According to LAK, Zn2SeTe (Pm) (Pm order with 44% unlike pairs) (remark: doubtful: it includes the strain energy of another functional's geometry) has a total energy with respect to the Pm configuration with 56% unlike-atom pairs of 6.957 meV atom⁻¹.